| formula | symmetry | theory | plasma energy ħω_p [eV] | v_F,rms [×10⁵ m/s] | resistivity–mean free path product (ρλ) [×10⁻¹⁶ Ω m²] | ħω_p,min [eV] | maximum plasma energy ħω_p [eV] | ρλ product along the best axis [×10⁻¹⁶ Ω m²] |
|---|---|---|---|---|---|---|---|---|
| Mg4La | I4/m | r²SCAN | 3.08 | 4.46 | 25.3 | 2.94 | 3.36 | 22.4 |